{"compound": "rock-salt BaO", "space_group": "Fm-3m", "method": "AFQMC on cohesion (with the RPA's size correction)", "atomisation energy per atom calculated with AFQMC [eV/atom]": 5.11, "relative correlation contribution to the cohesive energy [%]": 40, "experiment": "cohesive energy = 235 kcal/mol (atomization energy per formula unit)"}
{"compound": "Be4LiN3", "space_group": "P21", "method": "AFQMC on cohesion (with the RPA's size correction)", "atomisation energy per atom calculated with AFQMC [eV/atom]": 4.90, "relative correlation contribution to the cohesive energy [%]": 31}